First-principles data

interstitial carbon near the interfaces of SiO2 on the polar basal faces of 4H-SiC, 0.7 Å into the 4H-SiC from interface 2, the C face, (000-1), of 4H-SiC against SiO2, bonded to 1 C + 3 Si at charge +2, bonded to 1 C + 1 H + 2 Si at charge -2 by TASK (remark: one site in one model; the defect moves or rebonds away from this site; its depth differs with its charge; the same calculation in HSE06 missed its lab check) -> (0/-1) charge transition level above the VBM of 4H-SiC 2.18 eV